We ran DFT-LDA on orthorhombic TaNbSi (Fmmm, no. 69) and found that its formation energy is -0.60 eV/atom.

We ran HSE on Mg5O2Te3 (I-4m2) and found that its formation energy is -1.46 eV/atom.

We ran HSE on orthorhombic NbRuNiCu (Pmmm, no. 47) and found that its formation energy is -0.17 eV/atom.

When ZrTa2Ti3 (P4/mmm) is calculated with revTPSS, the formation energy is 0.10 eV/atom.

We ran HSE on AlInGaBAs4 (Pm) and found that its formation energy is -0.23 eV/atom.

When LaGaCO (R-3m) is calculated with SevenNet-l3i5+D3(BJ) (machine-learned potential), the formation energy is -1.25 eV/atom.

We ran r2SCAN+D3(BJ)+SOC on trigonal ScGa₄AlSb₆ (P3m1, no. 156) and found that its formation energy is -0.25 eV/atom.

When orthorhombic Ti₂GaB₃ (Imm2, no. 44) is calculated with MS0 (remark: doubtful: it includes the strain energy of another functional's geometry), the formation energy is -0.54 eV/atom.